A15 V3Pb [Pm-3n] by HISS (remark: without LO-TO splitting) -> top zone-centre optical mode 276 cm-1
CaIr2SiPb [I4mm] by r²SCAN (remark: without LO-TO splitting) -> top zone-centre optical mode 390 cm-1